{"compound": "La1 Sb2 Se2 Y3", "space_group": "Pm", "system": "(100) biaxial strain, ε_∥ = -1.5%, ε_⊥ = 0", "method": "DFT-r2SCAN", "average nearest-neighbor distance [Å]": 2.957, "shortest center-to-vertex distance in the Sb coordination polyhedron [Å]": 3.003, "distance from antimony to the furthest atom in its first coordination sphere [Å]": 3.120}
{"compound": "Cl6 Sr1 Th1", "space_group": "R-3", "system": "strained +0.75% in shear between [11-20] and [0001]", "method": "DFT-r2SCAN", "average nearest-neighbor distance [Å]": 2.722, "shortest center-to-vertex distance in the Cl coordination polyhedron [Å]": 2.695, "distance from chlorine to the furthest atom in its first coordination sphere [Å]": 2.913}
{"compound": "2H-silicon carbide", "system": "(11-20) biaxial strain, ε_∥ = +1.5%, ε_⊥ = 0", "method": "DFT-r2SCAN", "average nearest-neighbor distance [Å]": 1.896, "shortest center-to-vertex distance in the C coordination polyhedron [Å]": 1.896, "distance from carbon to the furthest atom in its first coordination sphere [Å]": 1.922}
{"compound": "Au2 S3 Si1", "space_group": "Cc", "system": "keeping the Au2GeS3 lattice", "method": "DFT-PBEsol", "average nearest-neighbor distance [Å]": 2.214, "⟨d⟩ from the Si site to its 4 NNs [Å]": 2.194}
{"compound": "Cu1 In1 La1 Sr1", "space_group": "F-43m", "system": "keeping the SrLaAuIn lattice", "method": "DFT-r2SCAN", "average nearest-neighbor distance [Å]": 3.375, "⟨d⟩ from the Cu site to its 8 NNs [Å]": 3.375}
{"compound": "Sn2 Te1", "space_group": "P63/mmc", "system": "keeping the Pt2Te lattice", "method": "DFT-r2SCAN", "average nearest-neighbor distance [Å]": 2.640, "⟨d⟩ from the Sn site to its 7 NNs [Å]": 2.743}
{"compound": "Al1 Hf1 Zn1", "space_group": "I4mm", "system": "keeping the MgHfZn lattice", "method": "DFT-r2SCAN", "average nearest-neighbor distance [Å]": 2.902, "⟨d⟩ from the Al site to its 12 NNs [Å]": 2.977}
{"compound": "F1 Hg1 O2 Sb1", "space_group": "P21/m", "system": "keeping the CdSbO2F lattice", "method": "rVV10", "average nearest-neighbor distance [Å]": 2.116, "⟨d⟩ from the Hg site to its 4 NNs [Å]": 2.296}
{"compound": "AuCu", "space_group": "Pmma", "method": "DFT-r2SCAN", "average nearest-neighbor distance [Å]": 2.652, "lattice parameter along the a axis [Å]": 4.463, "b [Å]": 2.883, "lattice constant c [Å]": 4.513, "⟨d⟩ from the Cu site to its 12 NNs [Å]": 2.752}
{"compound": "AlSiTe", "space_group": "R-3m", "system": "+1.5% shear strain between [1-100] and [0001]", "method": "r²SCAN+rVV10", "average nearest-neighbor distance [Å]": 2.497, "shortest center-to-vertex distance in the Te coordination polyhedron [Å]": 2.644, "distance from tellurium to the furthest atom in its first coordination sphere [Å]": 2.646}
{"compound": "Al1 Ga1 In2 N3 Sb1", "space_group": "Cm", "system": "keeping the In2AlGaN3As lattice", "method": "DFT-r2SCAN", "average nearest-neighbor distance [Å]": 2.054, "⟨d⟩ from the Sb site to its 4 NNs [Å]": 2.557}
{"compound": "Cu6 In1 Rh3 Sn2", "space_group": "C2/m", "system": "strained +4.5% in shear between [010] and [100]", "method": "DFT-r2SCAN", "average nearest-neighbor distance [Å]": 2.674, "shortest center-to-vertex distance in the Rh coordination polyhedron [Å]": 2.672, "distance from rhodium to the furthest atom in its first coordination sphere [Å]": 2.796}
{"compound": "BeTe", "space_group": "F-43m", "system": "+1% uniaxial strain along [001], other dimensions held", "method": "DFT-r2SCAN", "average nearest-neighbor distance [Å]": 2.460, "shortest center-to-vertex distance in the Te coordination polyhedron [Å]": 2.460, "distance from tellurium to the furthest atom in its first coordination sphere [Å]": 2.460}
{"compound": "Ag8 Re1", "space_group": "I4/mmm", "system": "keeping the RePt8 lattice", "method": "DFT-r2SCAN", "average nearest-neighbor distance [Å]": 2.771, "⟨d⟩ from the Ag site to its 12 NNs [Å]": 2.781}
{"compound": "cobalt monoboride", "space_group": "Pnma", "system": "strained +4.5% in shear between [001] and [010]", "method": "DFT-r2SCAN", "average nearest-neighbor distance [Å]": 1.935, "shortest center-to-vertex distance in the B coordination polyhedron [Å]": 1.807, "distance from boron to the furthest atom in its first coordination sphere [Å]": 2.131}
{"compound": "Au4 Cr1", "space_group": "C2/m", "system": "(001) biaxial strain, ε_∥ = +4.5%, ε_⊥ = 0", "method": "DFT-PBEsol", "average nearest-neighbor distance [Å]": 2.884, "shortest center-to-vertex distance in the Cr coordination polyhedron [Å]": 2.885, "distance from chromium to the furthest atom in its first coordination sphere [Å]": 2.979}
{"compound": "Ge1 Si1", "space_group": "P21", "system": "-3% [100] uniaxial strain, lateral dimensions fixed", "method": "DFT-r2SCAN", "average nearest-neighbor distance [Å]": 2.381, "shortest center-to-vertex distance in the Ge coordination polyhedron [Å]": 2.373, "distance from germanium to the furthest atom in its first coordination sphere [Å]": 2.463}
{"compound": "Cs2TeO4", "space_group": "I-42m", "system": "on the lattice of Rb2TeO4", "method": "DFT-r2SCAN", "average nearest-neighbor distance [Å]": 2.106, "⟨d⟩ from the Cs site to its 4 NNs [Å]": 2.836}
{"compound": "Ta2Si3C4Ge", "space_group": "I-4m2", "system": "-4.5% biaxial strain in the (110) plane, other dimensions held", "method": "DFT-r2SCAN", "average nearest-neighbor distance [Å]": 1.934, "shortest center-to-vertex distance in the Ta coordination polyhedron [Å]": 2.039, "distance from tantalum to the furthest atom in its first coordination sphere [Å]": 2.046}
{"compound": "Hf2 S1 Se5 Sn1", "space_group": "Cm", "system": "+3% [010] uniaxial strain, lateral dimensions fixed", "method": "r²SCAN+D3(BJ)", "average nearest-neighbor distance [Å]": 2.630, "shortest center-to-vertex distance in the Hf coordination polyhedron [Å]": 2.538, "distance from hafnium to the furthest atom in its first coordination sphere [Å]": 2.740}
{"compound": "As3 Bi1 Cd2 Pb2", "space_group": "C2", "system": "keeping the Cd2Sn2BiAs3 lattice", "method": "DFT-r2SCAN", "average nearest-neighbor distance [Å]": 2.660, "⟨d⟩ from the Pb site to its 4 NNs [Å]": 2.765}
{"compound": "In2GaAs2Bi", "space_group": "Cm", "system": "on the lattice of In2GaAs2Sb", "method": "DFT-r2SCAN", "average nearest-neighbor distance [Å]": 2.557, "⟨d⟩ from the Bi site to its 4 NNs [Å]": 2.807}
{"compound": "Ca4PCl5", "space_group": "C2/m", "system": "on the lattice of Ca4PBr5", "method": "DFT-PBEsol", "average nearest-neighbor distance [Å]": 2.791, "mean first-shell distance ⟨R⟩ for the Cl site [Å]": 2.867}
{"compound": "Ge1 Hg1 Sb2", "space_group": "R-3m", "system": "keeping the InGeSb2 lattice", "method": "DFT-r2SCAN", "average nearest-neighbor distance [Å]": 2.929, "⟨d⟩ from the Hg site to its 6 NNs [Å]": 3.054}